First-principles data

HSE06 on r2SCAN geometries gives a Ga atom (neighbours O at 1.81, 1.82, 1.82 and 1.93 Å; nearest metal Ga at 2.87 Å; 3.09 Å from the defect) at an O vacancy holding one H (charge 0; as H on metal; the missing O was bonded to 2 Ga and 1 Zn; nearest metals Ga at 1.8 Å, Ga at 2.0 Å, Zn at 2.4 Å, Ga at 3.1 Å and Ga at 3.1 Å) in amorphous GaZnO_x (Ga/Zn = 5/1) (remark: not checked against measurements; a learned potential made the glass; this method's Ga and In couplings were 30 to 70% too small in two measured radicals; the isotropic part lacks core polarization; this form is never the stable one in HSE06) an isotropic ⁶⁹Ga hyperfine coupling of -34.4 MHz, a principal ⁶⁹Ga hyperfine value (smallest in size) of -33.4 MHz, a principal ⁶⁹Ga hyperfine value (middle in size) of -34.2 MHz and a principal ⁶⁹Ga hyperfine value (largest in size) of -35.6 MHz.
HSE06 on r2SCAN geometries gives a Ga atom (neighbours O at 1.82, 1.86 and 1.95 Å; H at 1.58 Å; nearest metal Ga at 2.91 Å; 1.58 Å from the defect) at an O vacancy holding one H (charge 0; as H on metal; the missing O was bonded to 2 Ga; nearest metals Ga at 1.6 Å, Ga at 1.9 Å, Ga at 2.6 Å, In at 3.2 Å and Ga at 3.5 Å) in amorphous InGaO_x (In/Ga = 1/2) (remark: not checked against measurements; a learned potential made the glass; it may ionize in a larger cell; this method's Ga and In couplings were 30 to 70% too small in two measured radicals; the isotropic part lacks core polarization; this form is never the stable one in HSE06) an isotropic ⁶⁹Ga hyperfine coupling of -154 MHz, a principal ⁶⁹Ga hyperfine value (smallest in size) of -128 MHz, a principal ⁶⁹Ga hyperfine value (middle in size) of -164 MHz and a principal ⁶⁹Ga hyperfine value (largest in size) of -169 MHz.